Crystal; Space group; Method; Result
Mn₂P₃O₁₀; P2₁/m; r2SCAN+U; saturation magnetization 0.59 T
Zr2Rh3Ir3; Pmmm; r²SCAN; "R(450 nm) 56 %; R(550 nm) 50 %; R(633 nm) 57 %; R(650 nm) 58 %"